Task: estimate the r2SCAN+D3(BJ) result for Hf6TeSe3 (Amm2) (+1.5% biaxial strain in the (001) plane).
Answer: lattice parameter a 5.122 Å, unit-cell parameter b 5.121 Å, unit-cell edge length c 17.13 Å, crystallographic density Dx 10.61 g/cm^3, average nearest-neighbor distance 2.776 Å and d_min(Te–first shell) 2.898 Å

Task: estimate the DFT-r2SCAN result for tetragonal Ga2S2Te (I4_1md, No. 109).
Answer: lattice parameter a 7.131 Å and crystallographic density Dx 4.233 g/cm^3